TiAl/ZnTe(001) metal-semiconductor junction; r²SCAN; interface energy E_int 0.730 J m⁻²
ScAs/InAs(100) metal-semiconductor junction; r²SCAN; interface energy E_int 0.945 J m⁻²
Nb/InGaP₂(110) metal-semiconductor junction; r²SCAN; interface energy E_int -0.853 J m⁻²
Sr/InGaP₂(110) metal-semiconductor junction; r²SCAN; interface energy E_int -1.90 J m⁻²
Zr on SiGe(110); r²SCAN; interface energy E_int -1.84 J m⁻²
Ag on InAs(001); r²SCAN; interface energy E_int 0.715 J m⁻²
WSi2 on CdTe(001); r²SCAN; interface energy E_int 2.05 J m⁻²
Lu₃Si₅/CdZnTe₂(110) metal-semiconductor junction; r²SCAN; interface energy E_int 0.240 J m⁻²
Gd on GaAs(110); r²SCAN; interface energy E_int -3.02 J m⁻²
TiSi/CdZnTe₂(110) metal-semiconductor junction; r²SCAN; interface energy E_int 0.826 J m⁻²
Hf/AlGaAs₂(001) metal-semiconductor junction; r²SCAN; interface energy E_int -0.475 J m⁻²
Y on InAlAs2(001); r²SCAN; interface energy E_int -2.77 J m⁻²